Computed values

Sn3S5Se in Cm; PET-OMat-S+D3(BJ) (machine-learned potential); ΔE_f -0.51 eV per atom
yuanjiangite (AuSn); PBEsol; ΔE_f -0.21 eV per atom [measured: formation enthalpy = -30.5 kJ/mol (hexagonal, 298 K)]
BaCaHf₂O₆ in I4̄2m; MACE-MPA-0 (machine-learned potential); ΔE_f -3.50 eV per atom
δ3-MoN; optB88-vdW; ΔE_f -0.81 eV per atom [measured: MoN (phase not stated): formation enthalpy = -70 kJ/mol]